First-principles data

[rev-vdW-DF2//r2SCAN+rVV10] amorphous SiO2 with 4.1 OH per nm², carrying the product of O-H* + Mo(PhEt)2 → O-Mo(PhEt)(PhEt·H)*, reaction Mo(PhEt)(PhEt·H)* + H2 → Mo(PhEt·H)(H2)* + PhEt (with the co-reactant's H-H bond parted), 1.45 nm² supercell (remark: not checked against measurements; one patch of a glass that a learned potential made; the precursor's own reaction is doubtful; the slab has a lower form): ΔE, separated reactants → separated products, annealed surface = 1.34 eV
[rev-vdW-DF2 on r2SCAN+rVV10 geometries] amorphous InGaZnO4, reaction Ga-O + H2 → Ga-H + H-O of one molecule with one Ga-O bond, at one 1.84 Å bond picked for a low product, with the attacked Ga bonded to 4 O, and the leaving O to 2 Ga and 1 Zn at angles of 89° and 96° to the bond (remark: the same calculation in r2SCAN+rVV10 missed its lab check on reaction energies; a learned potential made the glass; other bonds change too; the search is unsure in glasses with a metal; reducing the cations instead may be far more favourable): ΔE_rxn (vs. free molecule + empty glass, negative = favourable) = -0.01 eV
[rev-vdW-DF2//r2SCAN+rVV10] amorphous Al2O3 film surface with an areal OH density of 7.2/nm², reaction O-H* + MoOF4 → O-MoOF3* + HF at a full inhibitor layer of bis(dimethylamino)dimethylsilane (bound by SiMe2(NMe2)2 + H* → SiC4H12N* + C2H7N; 1.8 per nm²), 1.11 nm² supercell (remark: not checked against measurements; one patch of a glass that a learned potential made; the slab has a lower form): ΔE_rxn (separated reactants → adsorbed products) = -0.98 eV, E(separated products) − E(separated reactants) = -0.88 eV
[rev-vdW-DF2] reaction MoO(OH)* + H* → MoO* + H2O* on Mo/Si-terminated tetragonal MoSi2(110) (remark: this method puts whole depositions too far uphill): reaction energy at infinite separation of the adsorbed species = 1.56 eV